DFT results

compound; symmetry; theory; remark; formation enthalpy [eV/atom]
Ti6PtGe2; P-62m; HSE06; doubtful: it includes the strain energy of another functional's geometry; -0.67